Ho₂Cu(SO₄)₂(TeO₃)₂ (010) in P-1 (top layer O, then O and Te, from the bulk band edges) was studied in r²SCAN (remark: 4f levels left out), where its ionization potential equals 6.86 eV.
Within HSE, the (100) surface of BaHf2O5 in C2/m (ending in O over BaO, from the bulk band edges) is found to have an ionization potential of 7.41 eV.
Within r2SCAN+U, Ba₃MnSb₂O₉ (110) in C2/c (top layer half a plane of Ba₂Mn₂, then O, from the bulk band edges) is found to have an ionization potential of 3.30 eV.
Within r²SCAN, the (011) surface of AgAuF5 in P-1 (ending in F over F and AgAuF, from the bulk band edges) is found to have an ionization potential of 8.18 eV.